Computed values

crystal  system  method  electron work function [eV]
LaBr$_2$  2D sheet, strained +4% along both in-plane axes  DFT-PBE  3.88